Calculated properties

We ran rigid-ion Morse (force field) on Mg3Zn4O7 in R3m (R3m order with 29% unlike pairs) and found that its shear modulus (Hill average) is 34.29 GPa, its Young's modulus (Hill average) is 94.99 GPa, its elastic constant C11 is 206.1 GPa, its elastic constant C12 is 112.0 GPa, its elastic constant C13 is 94.74 GPa and its elastic constant C33 is 223.0 GPa.
We ran DFT (LDA) on As1 Br1 Zn2 in P3m1 (remark: doubtful) and found that its shear modulus (Hill average) is 5.61 GPa, its Young's modulus (Hill average) is 16.12 GPa, its elastic constant C11 is 73.26 GPa, its elastic constant C12 is 70.94 GPa, its elastic constant C13 is 16.85 GPa and its elastic constant C33 is 56.37 GPa.
We ran PET-OMat-S (machine-learned potential) on the Co-Ni-In compound Co$_2$NiIn in I4/mmm and found that its shear modulus (Hill average) is 45.76 GPa, its Young's modulus (Hill average) is 124.6 GPa, its elastic constant C11 is 195.8 GPa, its elastic constant C12 is 153.6 GPa, its elastic constant C13 is 124.7 GPa and its elastic constant C33 is 168.1 GPa.
When In3 P1 Sb2 in Imm2 is calculated with DFT-PBEsol, the shear modulus (Hill average) is 23.60 GPa, the Young's modulus (Hill average) is 60.98 GPa, the Poisson's ratio (Hill average) is 0.292, the Vickers hardness (empirical estimate) is 3.563 GPa, the longitudinal speed of sound in a polycrystal is 3.830 km/s and the transverse speed of sound in a polycrystal is 2.075 km/s.
When HfS$_2$ (hafnium sulfide) in Pa$\bar{3}$ is calculated with SevenNet-l3i5+D3(BJ) (machine-learned potential), the shear modulus (Hill average) is 36.90 GPa, the Young's modulus (Hill average) is 99.18 GPa, the energy relative to the octahedral (1T) structure is 197.7 meV/atom, the Poisson's ratio (Hill average) is 0.344, the longitudinal speed of sound in a polycrystal is 4.811 km/s and the transverse speed of sound in a polycrystal is 2.347 km/s.
When the Au-Ni-Al compound AuNiAl$_4$ in Cccm is calculated with PET-OMat-S (machine-learned potential), the shear modulus (Hill average) is 24.74 GPa and the Young's modulus (Hill average) is 68.98 GPa.
We ran MACE-MPA-0 (machine-learned potential) on HgMnS$_2$ (mercury manganese sulfide) in Cm and found that its shear modulus (Hill average) is 12.69 GPa, its Young's modulus (Hill average) is 34.89 GPa, its Poisson's ratio (Hill average) is 0.375, its longitudinal speed of sound in a polycrystal is 3.437 km/s, its transverse speed of sound in a polycrystal is 1.537 km/s and its elastic Debye temperature is 177.2 K.
When Hg2 S1 Se1 in P$\bar{4}$m2 is calculated with DFT-PBE (remark: doubtful), the shear modulus (Hill average) is 13.53 GPa, the Young's modulus (Hill average) is 36.99 GPa, the elastic constant C11 is 70.41 GPa, the elastic constant C12 is 27.53 GPa, the elastic constant C13 is 41.31 GPa and the elastic constant C33 is 56.65 GPa.